Compound, Space group, System, Theory, Result
W2Cr, -, "film, in (101) orientation,, about 12 Å thick ({310} on the underlying cubic axes)", DFT (r2SCAN), calculated bandgap energy 0.00 eV
NbNiSi, "Pnma, orthorhombic", -, vdW-DF-cx, "near-Fermi-level density of states (DOS, window half-width ≈ 0.4 eV) 0.622 states/eV per atom"
AuSn4, "I41/a, tetragonal", -, DFT (PBEsol), "near-Fermi-level density of states (DOS, window half-width ≈ 0.2 eV) 0.490 states/eV per atom"
Ti2Ru3Ni2Al3 (110) surface, "C2/m, monoclinic", 8.0 Å film, DFT (LDA), calculated bandgap energy 0.00 eV
NiHfP2, "P4/nmm, tetragonal", "point defect Al_Ni, 1 in 8", DFT (r2SCAN), a 3.568 angstrom; c-axis length 8.977 angstrom; average of the 8 shortest interatomic distances from the doping site 2.412 angstrom; change in cell volume per atom 1.039 %
Cd2ZnSeTe2, Cmc21, "(100) surface, 13.2 Å film", rMS-RPBEl, calculated min. direct gap 1.627 eV
Co2AgCu4, "R3m, rhombohedral", "point defect Fe_Co (site 1 of 2), 12.5% Fe", DFT (r2SCAN), a 2.580 angstrom; c-axis length 44.87 angstrom; average of the 12 shortest interatomic distances from the doping site 2.567 angstrom; change in cell volume per atom 0.271 %
MgIn2VO6, "R3, rhombohedral", "neutral point defect Va_O (4-fold site), 40-atom cell, from the pure elements", DFT (PBEsol), formation energy 3.92 eV